the ZnS0.1875Te0.8125/Hg0.4375Zn0.5625Se interface on a (001) InP substrate was studied in HSE06 with spin–orbit coupling, where its conduction-band edge of the second layer above that of the first layer equals -1.390 eV, its valence-band edge of the first layer above that of the second layer equals 0.507 eV, its theoretical bandgap of the first layer equals 1.869 eV and its theoretical bandgap of the second layer equals 0.986 eV.
Within HSE06 with spin–orbit coupling, the Hg0.125Cd0.875S0.9375Se0.0625/MgS0.5625Se0.1875Te0.25 interface on a (001) InP substrate is found to have a conduction-band edge of the second layer above that of the first layer of 1.554 eV, a valence-band edge of the first layer above that of the second layer of -0.290 eV, a theoretical bandgap of the first layer of 1.786 eV and a theoretical bandgap of the second layer of 3.049 eV.
Within HSE06 with spin–orbit coupling, the CdS0.6875Se0.3125/MgS0.4375Se0.5625 interface on a (001) InP substrate is found to have a conduction-band edge of the second layer above that of the first layer of 1.340 eV, a valence-band edge of the first layer above that of the second layer of 0.603 eV, a theoretical bandgap of the first layer of 1.786 eV and a theoretical bandgap of the second layer of 3.729 eV.
the GaP0.5625Sb0.4375/In0.3125Al0.6875As interface on a (001) In0.3125Al0.6875As substrate was studied in HSE06 with spin–orbit coupling, where its conduction-band edge of the second layer above that of the first layer equals 0.043 eV, its valence-band edge of the first layer above that of the second layer equals 0.604 eV, its theoretical bandgap of the first layer equals 1.235 eV and its theoretical bandgap of the second layer equals 1.883 eV.